{"formula": "IrTi4Zr", "sg": "C2/m", "case": "Mo substituting for Ti (13-fold site), 1 in 24", "xc": "BEEF-vdW", "DOS within ~0.4 eV of E_F [states/eV per atom]": 1.162}
{"formula": "AlTi", "sg": "Pmma", "case": "(010) face, 17.4 Å film", "xc": "r²SCAN", "⟨d_NN⟩ [Å]": 2.777, "film thickness t from the outermost nuclear positions [Å]": 15.50, "shortest interatomic distance [Å]": 2.732}
{"formula": "AuMoTi2", "sg": "Fm-3m", "case": "(110) face, 11.1 Å film", "xc": "optB88-vdW", "remark": "doubtful: it includes the strain energy of another functional's geometry", "surface energy σ [J/m2]": 2.10}
{"formula": "CaPdRuGe2", "sg": "I-4m2", "case": "Pt substituting for Pd, 1 in 5", "xc": "r²SCAN", "lattice parameter a [Å]": 4.156, "c-axis lattice parameter [Å]": 10.51, "mean distance between the dopant and its 4 nearest neighbours [Å]": 2.464, "volumetric strain based on volume per atom [%]": -0.006}